Within DFT-LDA, Hg substituting for Ga in Cu2InGaO4 (Pmma) (1 in 4) is found to have a total spin moment ms of the cell of 0.942 Bohr magnetons and a highest spin magnetic moment among all atomic sites of 0.086 Bohr magnetons.
Bi incorporated on the Si sublattice in α-cristobalite silicon(IV) oxide (P41212, No. 92) (1 in every 8 substituted) was studied in GGA-PBEsol, where its total spin moment ms of the cell equals 1 Bohr magnetons and its highest spin magnetic moment among all atomic sites equals 0.177 Bohr magnetons.
N substituting for O (next to 3 Cd and 1 Sn) in CdSnO3 (C2/m) (8.33% N) was studied in GGA-PBEsol, where its total spin moment ms of the cell equals 1.001 Bohr magnetons.
Within RPBE, Al incorporated on the Si sublattice (site 3 of 5) in monoclinic ordered Ge0.5Si2.5N4 (Pm, No. 6) (1 in every 10 substituted) (remark: doubtful) is found to have a total spin moment ms of the cell of 0.472 Bohr magnetons and a highest spin magnetic moment among all atomic sites of 0.151 Bohr magnetons.
Within GGA-PBEsol, a neutral H vacancy defect (site 2 of 2) in monoclinic RbNaH2O2 (Pm, No. 6) (48-atom simulation cell) is found to have a total spin moment ms of the cell of 1 Bohr magnetons and a highest spin magnetic moment among all atomic sites of 0.885 Bohr magnetons.
Al incorporated on the Zn sublattice in tetragonal Mg2CdZnO4 (P4mm, No. 99) (1 in every 4 substituted) was studied in GGA-PBE (remark: doubtful), where its total spin moment ms of the cell equals 0.107 Bohr magnetons and its highest spin magnetic moment among all atomic sites equals 0.018 Bohr magnetons.
Within GGA-PBE, a neutral Y vacancy defect in M'-yttrium orthotantalate (24-atom simulation cell) (remark: doubtful) is found to have a total spin moment ms of the cell of 3 Bohr magnetons.
Bi incorporated on the Ge sublattice in monoclinic SnGe2SiO8 (C2, No. 5) (1 in every 4 substituted) was studied in GGA-PBEsol, where its total spin moment ms of the cell equals 1 Bohr magnetons and its highest spin magnetic moment among all atomic sites equals 0.245 Bohr magnetons.
Within r²SCAN, Hf incorporated on the Y sublattice (20-fold site) in hexagonal YCo4B (P6/mmm, No. 191) (1 in every 6 substituted) (remark: doubtful) is found to have a total spin moment ms of the cell of 25.8 Bohr magnetons.
Ta substituting for W (next to 3 S and 3 Se) in W2S3Se (P3m1) (1 in 8) was studied in HSE (remark: doubtful), where its total spin moment ms of the cell equals 0.500 Bohr magnetons and its highest spin magnetic moment among all atomic sites equals 0.087 Bohr magnetons.
Within GGA-PBE, a neutral Zn vacancy defect (next to 4 S) in trigonal Mg3Zn3S5Se (P3m1, No. 156) (36-atom simulation cell) (remark: doubtful: the moment doesn't fit the electron count, so bands are partly filled on this k-mesh) is found to have a total spin moment ms of the cell of 1.559 Bohr magnetons and a highest spin magnetic moment among all atomic sites of 0.208 Bohr magnetons.
Within PBE+D3(BJ), Co incorporated on the In sublattice in rhombohedral ordered In0.5Ga0.5Se (R3m, No. 160) (1 in every 7 substituted) (remark: doubtful) is found to have a total spin moment ms of the cell of 2.073 Bohr magnetons.